LiSrN (lithium strontium nitride) in P4<sub>2</sub>/mmc
functional: HSE06 + SOC
intrinsic σ/τ at 600 K: 8e-05 ×10¹⁸ per Ω m s
intrinsic σ/τ at 900 K: 0.0061 ×10¹⁸ per Ω m s

AgPS in Pnma
functional: DFT (r2SCAN)
convex hull distance ΔE<sub>hull</sub>: 35 meV/atom
cohesive energy: 3.23 eV/atom
ρ: 4.55 g cm⁻³